Task: estimate the PBE+D3(BJ) result for a substitutional Pb impurity at the In site (PbIn) in InGaSe2 (space group P-6m2) (1 out of 8).
Answer: substitutional energy 1.34 eV

Task: estimate the r²SCAN result for C substituting for P (site 2 of 3) in a sheet of SiP (1 in 18) (remark: doubtful: it includes the strain energy of another functional's geometry).
Answer: substitutional energy 1.64 eV

Q: What does PET-OMat-S (machine-learned potential) give for a substitutional Zr impurity at the Hf site (ZrHf) in HfTi2MoN4 (space group P3m1) (1 out of 4)?
A: The substitutional energy is 0.07 eV.

Task: estimate the LDA result for a substitutional Bi impurity at the S site (BiS) (site 1 of 3) in W4Se5S3 (space group Cm) (1 out of 6) (remark: doubtful: it includes the strain energy of another functional's geometry).
Answer: substitutional energy 3.10 eV

Q: What does PET-OMat-S (machine-learned potential) give for a substitutional Ni impurity at the Au site (NiAu) in Na3AuS2 (space group R-3c) (1 out of 4)?
A: The substitutional energy is 0.99 eV.

Q: What does PBE+D3 give for a substitutional Cl impurity at the Se site (ClSe) (site 3 of 4) in InGa3Se4 (space group P3m1) (1 out of 16) (remark: doubtful: it includes the strain energy of another functional's geometry)?
A: The substitutional energy is 0.57 eV.

Task: estimate the PBE result for a substitutional Zn impurity at the Sn site (ZnSn) in delta-AuSn (1 out of 16).
Answer: substitutional energy 0.32 eV

Q: What does r²SCAN give for a substitutional Al impurity at the Ge site (AlGe) (site 6 of 9) in Ge3Si (space group P3m1) (1 out of 27)?
A: The substitutional energy is 0.45 eV.